Simulation summary

## TaP (I4_1md), unsupported 0.57-nm-thick nanosheet with (001) faces, made, 4 atomic layers, unlike faces with the top one Ta-terminated, with 9 O atoms/nm² adsorbed in an ordered layer on the top face, 300 K, current along the less conductive in-plane <100> axis
PBEsol on rescaled r2SCAN geometries results
remark: not checked against measurements; for the clean film: functionals differ widely on its moments
ballistic conductance relative to the clean film along the same crystal direction: 0.556